First-principles data

formula & symmetry & theory & result \\
\hline
BaPuO$_{8}$Te$_{2}$ & C2/m, No. 12 & r2SCAN+rVV10 shifted to the HSE06 gap & n (λ = 589 nm, E at 52° to a) 1.97; n$_{b}$(589 nm) 2.10; n (λ = 589 nm, E at 31° to c) 2.15 \\
KYGe2Br8 & P-1 & r2SCAN+rVV10 shifted to the HSE06 gap & n (λ = 589 nm, E at 41° to a) 2.01; n (λ = 589 nm, E at 25° to c) 2.11; refractive index at 589 nm in a direction 44° from the b axis 2.17 \\
C$_{15}$H$_{9}$BrCrO$_{3}$ & P$\bar{1}$, No. 2 & r2SCAN+rVV10 shifted to the HSE06 gap & n (λ = 589 nm, E at 37° to a) 1.84; refractive index at 589 nm in a direction 42° from the b axis 2.01; refractive index at 589 nm in a direction 51° from the b axis 2.09 \\
CsPbVS4 & P21/m & r2SCAN+rVV10 shifted to the HSE06 gap & index of refraction at 589 nm almost perpendicular to the ab-plane 2.57; n$_{b}$(589 nm) 2.74; n (λ = 589 nm, E at 5° to a) 2.94 \\
Cs$_{2}$GeO$_{2}$S & C2/m, No. 12 & r2SCAN+rVV10 shifted to the HSE06 gap & n$_{b}$(589 nm) 1.75; index of refraction at 589 nm almost perpendicular to the ab-plane 1.80; n (λ = 589 nm, E at 8° to a) 1.90 \\
LiPuS$_{2}$ (lithium plutonium sulfide) & R$\bar{3}$m, No. 166 & r2SCAN shifted to the HSE06 gap & ordinary index n$_{o}$ at 589 nm (E ⊥ c) 3.23; refractive index n$_{c}$ at 589 nm 2.51 \\
Cu$_{3}$TaPo$_{2}$Se$_{2}$ & Cmm2, No. 35 & r2SCAN+rVV10 shifted to the HSE06 gap & refractive index for 589 nm light polarised parallel to the a-axis 3.83; n$_{b}$(589 nm) 3.55; refractive index n$_{c}$ at 589 nm 3.50 \\
RuAsP & Pmn2$_{1}$, No. 31 & r2SCAN shifted to the HSE06 gap & refractive index for 589 nm light polarised parallel to the a-axis 4.53; n$_{b}$(589 nm) 5.35; refractive index n$_{c}$ at 589 nm 5.02 \\
Ca7SiN6 & Pbcn & r2SCAN shifted to the HSE06 gap & refractive index for 589 nm light polarised parallel to the a-axis 2.42; n$_{b}$(589 nm) 2.39; refractive index n$_{c}$ at 589 nm 2.42 \\
Bi$_{2}$NiScO$_{6}$ (bismuth nickel scandium oxide) & Pc, No. 7 & r2SCAN+U shifted to the HSE06 gap & n$_{b}$(589 nm) 2.17; n (λ = 589 nm, E at 17° to c) 2.09; n (λ = 589 nm, E at 17° to a) 2.34 \\
RbKIn₂Te₄ & No. 97 & r2SCAN+rVV10 shifted to the HSE06 gap & ordinary index n$_{o}$ at 589 nm (E ⊥ c) 2.80; refractive index n$_{c}$ at 589 nm 3.15 \\
RbAgSe & P63/mmc & r2SCAN+rVV10 shifted to the HSE06 gap & ordinary index n$_{o}$ at 589 nm (E ⊥ c) 2.69; refractive index n$_{c}$ at 589 nm 2.12 \\